Simulation summary

Q: What does HSE06 on r²SCAN geometries give for an O atom (bonded to 1 In, 1 Ga and 1 Zn at 1.85 to 2.11 Å) in a-InGaZnO4 at a low density of 4.75 g/cm³ (pristine, quenched model 2) (remark: such values missed their lab check; a learned potential made the glass)?
A: The ¹⁷O quadrupolar coupling constant C_Q is 5.41 MHz.